Calculated properties

When an ordered monolayer of the alkyne C6H10 (R-C≡CH → RCC* + ½ H2, R = butyl) on bare Al(111) (3.63 molecules per nm², 1 per cell) is calculated with rev-vdW-DF2 (remark: this kind of calculation missed its lab check; such tilts were far too large), the cant angle of the chains from the surface normal is 59 °.